Within DFT (PBEsol), the (11-20) surface of BeZn3S2Se2 (R3m) (3.8 Å film) is found to have a CBM depth below vacuum of 3.12 eV.
Within HSEsol, Pb2SnSTe2 (P-3m1) is found to have a theoretical lowest direct band-gap energy E_dir of 0.634 eV.
Within TASK, the (100) surface of CaPdZn2Ge (Imm2) (8.3 Å film) is found to have a theoretical band gap of 0.00 eV.
InGa2TeSe2 (P3m1, #156) was studied in HSE06+D3(BJ), where its theoretical largest gap near E_F equals 0.908 eV and its theoretical energy gap between occupied and unoccupied states equals 0.908 eV.